Calculated properties

Mg3Pt12Bi (P4/mmm), Ag substituting for Pt (site 3 of 5), 1 in 24 / r²SCAN+rVV10 (remark: doubtful: it includes the strain energy of another functional's geometry) / ΔE_sub: 0.60 eV
AuCoS2 (P2/c), Pb substituting for Au, 1 in 8 / WC (remark: doubtful: it includes the strain energy of another functional's geometry) / ΔE_sub: -0.32 eV
rhombohedral LaAlO3 (R-3c), Er dopant on a La site, 1 out of 8 / PET-OMat-S (machine-learned potential) / ΔE_sub: 0.37 eV
NbIrCu4 (F-43m), Pd dopant on a Cu site, 1 out of 16 / r²SCAN+rVV10 / ΔE_sub: 0.32 eV
CaPd2Au4 (I4/mmm), Cd substituting for Au, 1 in 16 / DFT-PBEsol / ΔE_sub: -0.26 eV
Pt4Ag5 (I4/mmm), Cu substituting for Pt, 1 in 12 / PET-OMat-S (machine-learned potential) / ΔE_sub: -0.21 eV
ThRh2B2C (I4/mmm), S dopant on a B site, 1 out of 10 / SevenNet-l3i5 (machine-learned potential) / ΔE_sub: 0.97 eV
V2AlC MAX phase, Hf dopant on a vanadium site, 1 out of 16 / DFT-r2SCAN / ΔE_sub: 0.34 eV
Na2AuSn3 (P6_3/mmc), W dopant on a Na site (6-fold site), 1 out of 8 / DFT-r2SCAN / ΔE_sub: 4.73 eV
Heusler ScCu2Ga (Fm-3m), Hf dopant on a Sc site, 1 out of 8 / r²SCAN+D3(BJ) / ΔE_sub: 0.31 eV
Rh7Sn (Fm-3m), Sb substituting for Sn, 1 in 4 / PET-OMat-S (machine-learned potential) / ΔE_sub: 0.12 eV
ordered Ta0.5Nb0.5VN2 (P-6m2), O dopant on a N site (next to 3 Ta and 3 V), 1 out of 16 / DFT-r2SCAN / ΔE_sub: -1.24 eV
Mg3PtAl3Ge2 (P-62m), Si substituting for Ge, 1 in 6 / DFT-PBEsol / ΔE_sub: 0.23 eV
RuPdAs (F-43m), Ge dopant on an As site, 1 out of 16 / DFT-r2SCAN / ΔE_sub: 0.10 eV
ordered MoCoGe0.25Si0.75 (C2), As dopant on a Si site (site 1 of 2), 1 out of 9 / DFT-r2SCAN / ΔE_sub: 2.19 eV
LaCr6S8 (R-3), Cl dopant on a S site (3-fold site), 1 out of 16 / revTPSS (remark: doubtful: it includes the strain energy of another functional's geometry) / ΔE_sub: -0.03 eV